Calculated properties

formula, symmetry, case, functional, remark, result, experiment
tetragonal SnGe3, #115, +2% (100) biaxial strain, optB88-vdW, -, V/N 28 Å³/atom, -
hexagonal palladium silicide, #189, +2.4% strain applied along the [1-100] axis, DFT (PBEsol), -, calculated E_gap 0.0 eV, "unstrained Pd2Si (P-62m): band gap = 0 eV (a metal, no gap)"
orthorhombic ZrTaSiGe, #25, -1% (010) biaxial strain, PET-OMat-S (machine-learned potential), -, V/N 17 Å³/atom, -
triclinic PbCd2S3, #1, -, DFT (PBEsol), "doubtful: the cells may differ in a second way, such as a distortion that only some of them made, so their differences needn't come from the stated change", density 5.988 g/cm3; average nearest-neighbor distance ⟨dNN⟩ 2.535 Å, -